| Formula | Space group | Case | Functional | Remark | Result |
|---|---|---|---|---|---|
| TaCo2Ga | Fm-3m | - | WC | - | electronic DOS in a window of about ±0.2 eV centered on the Fermi energy 0.422 states/eV per atom; mean Fermi velocity ⟨v_F⟩ 2.948 10⁵ m/s; spin polarization near E_F 10.78 %; highest spin moment of any atom 0.956 μB |
| Ti3Ru3Ni2Al2(010) slab | Amm2 | 6.2 Å film | DFT-r2SCAN | - | electronic DOS in a window of about ±0.2 eV centered on the Fermi energy 0.720 states/eV per atom |
| LaNiGe2 | Pnma | (001) surface, 5.2 Å film | DFT-r2SCAN | doubtful | electronic DOS in a window of about ±0.2 eV centered on the Fermi energy 0.448 states/eV per atom |
| CoSe2 | C2/m | - | DFT-r2SCAN | - | electronic DOS in a window of about ±0.2 eV centered on the Fermi energy 0.305 states/eV per atom |
| V5MnFe4 | P4/mmm | - | DFT-r2SCAN | doubtful | electronic DOS in a window of about ±0.2 eV centered on the Fermi energy 0.690 states/eV per atom; spin polarization near E_F 29.40 %; Voigt–Reuss–Hill shear modulus 99.45 GPa; isotropic Young's modulus in the Voigt–Reuss–Hill (VRH) scheme 230.2 GPa; elastic stiffness coefficient c11 242.5 GPa; elastic stiffness coefficient c12 46.70 GPa |
| NiSn2 | Pnma | (010) surface, 4.0 Å film | HISS | doubtful | electronic DOS in a window of about ±0.2 eV centered on the Fermi energy 0.494 states/eV per atom |
| Au2Ag3(100) slab | Fdd2 | 9.7 Å film | DFT-PBEsol | doubtful | electronic DOS in a window of about ±0.2 eV centered on the Fermi energy 0.272 states/eV per atom |
| ThSb | Pm-3m | - | DFT-r2SCAN | - | electronic DOS in a window of about ±0.2 eV centered on the Fermi energy 0.921 states/eV per atom; mean Fermi velocity ⟨v_F⟩ 4.312 10⁵ m/s |
| Mn2AlSi(100) slab | I4/mmm | 7.5 Å film | DFT-PBEsol | - | electronic DOS in a window of about ±0.2 eV centered on the Fermi energy 0.742 states/eV per atom; spin polarization near E_F -10.92 %; highest spin moment of any atom 2.692 μB |
| Sc2Fe3Si(10-10) slab | P6_3/mmc | 12.7 Å film | DFT-PBEsol | - | electronic DOS in a window of about ±0.2 eV centered on the Fermi energy 0.914 states/eV per atom; spin polarization near E_F -9.26 %; highest spin moment of any atom 2.175 μB |
| Ca2MgPd2(010) slab | Immm | 11.7 Å film | r²SCAN+rVV10 | - | electronic DOS in a window of about ±0.2 eV centered on the Fermi energy 0.484 states/eV per atom |
| Y2IrSi2(100) slab | P4/mbm | 6.4 Å film | optB88-vdW | - | electronic DOS in a window of about ±0.2 eV centered on the Fermi energy 0.841 states/eV per atom |